Computed values

clean Cu(111) surface, (cyclopentadienyl)tris(dimethylamido)hafnium adsorbed on a full inhibitor layer of isopropanol (bound by iPrOH → C3H7O* + ½ H2; 3.4 per nm²), less one molecule per cell,, 10 Pa gas pressure, 1.48 nm² cell
functional: transition-state theory on rev-vdW-DF2//r²SCAN+rVV10
remark: not checked against measurements; with estimated vibrations
lg θeq for molecular adsorption at 250 °C, with no reactions considered: -7.2

bare TiN(100), MoCl5 adsorbed on a full inhibitor layer of acetone (bound by acetone → C3H5O* + ½ H2; 3.4 per nm²), less one molecule per cell,, 1.78 nm² cell, gas at 10 Pa
functional: transition-state theory on r²SCAN+rVV10
remark: not checked against measurements; with estimated vibrations
lg θeq for molecular adsorption at 400 °C, with no reactions considered: 0.0

OH-terminated wz-CoO(0001), 5.7 bridge-bonded OH per nm², a model for cobalt's native oxide, MoO2Cl2 adsorbed on a full inhibitor layer of 3-hexyne (bound by hexyne + H* → C6H11*; 2.8 per nm²), 10 Pa gas pressure, 1.40 nm² cell
functional: transition-state theory on HSE06-D3(BJ)//r²SCAN+rVV10
remark: not checked against measurements; with estimated vibrations
lg θeq for molecular adsorption at 400 °C, with no reactions considered: -10.3

amorphous HfO2 with 6.7 OH per nm², trimethylgallium adsorbed on a full inhibitor layer of aniline (bound by aniline + OH* → C6H6N* + H2O; 4.2 per nm²), less one molecule per cell,, 1.19 nm² cell, gas at 10 Pa
functional: transition-state theory on r²SCAN+rVV10
remark: not checked against measurements; one patch of a glass that a learned potential made; with estimated vibrations
lg θeq for molecular adsorption at 250 °C, with no reactions considered: -6.1

clean Ru(0001) surface, bis(ethylcyclopentadienyl)ruthenium adsorbed on a full inhibitor layer of p-toluidine (bound by toluidine → C7H8N* + ½ H2; 1.9 per nm²), less one molecule per cell,, 10 Pa gas pressure, 1.57 nm² cell
functional: transition-state theory on optB88-vdW//r²SCAN+rVV10
remark: not checked against measurements; with estimated vibrations
lg θeq for molecular adsorption at 250 °C, with no reactions considered: 0.0

clean W(110) surface, (cyclopentadienyl)tris(dimethylamido)hafnium adsorbed on a full inhibitor layer of 1-octanethiol (bound by OctSH → C8H17S* + ½ H2; 6.1 per nm²), 10 Pa gas pressure, 1.48 nm² cell
functional: transition-state theory on rev-vdW-DF2//r²SCAN+rVV10
remark: not checked against measurements; with estimated vibrations
lg θeq for molecular adsorption at 250 °C, with no reactions considered: -11.9

pristine Si–Co–Si trilayer-terminated CoSi₂(111), tetrakis(dimethylamido)hafnium adsorbed on a full inhibitor layer of butanethiol (bound by BuSH → C4H9S* + H*; 3.6 per nm²), less one molecule per cell,, 10 Pa gas pressure, 1.10 nm² cell
functional: transition-state theory on optB88-vdW//r²SCAN+rVV10
remark: not checked against measurements; with estimated vibrations
lg θeq for molecular adsorption at 250 °C, with no reactions considered: -2.7

α-cristobalite SiO₂(101) surface with a single-silanol density of 4.9 nm⁻², HfCl4 adsorbed on a full inhibitor layer of (dimethylamino)trimethylsilane (bound by SiMe3(NMe2) + H* → SiC3H9* + C2H7N; 2.5 per nm²), 10 Pa gas pressure, 1.63 nm² cell
functional: transition-state theory on r²SCAN+rVV10
remark: not checked against measurements; with estimated vibrations
lg θeq for molecular adsorption at 250 °C, with no reactions considered: -9.8

β-Si₃N₄(0001) slab with surface densities of 6.0 nm⁻² for Cl and 6.0 nm⁻² for NH, (cyclopentadienyl)tris(dimethylamido)hafnium adsorbed, 10 Pa gas pressure, 1.50 nm² cell
functional: transition-state theory on optB88-vdW//r²SCAN+rVV10
remark: not checked against measurements
lg θeq for molecular adsorption at 250 °C, with no reactions considered: -8.1